| formula | case | functional | ⟨d(C–C)⟩ over 4 C neighbors of the defect C [Å] |
|---|---|---|---|
| beta-silicon carbide | aluminum–carbon complex (Al_Si–C_Si), 3C polytype, charge state -1, point group Cs | PBEsol at r²SCAN's lattice | 1.656 |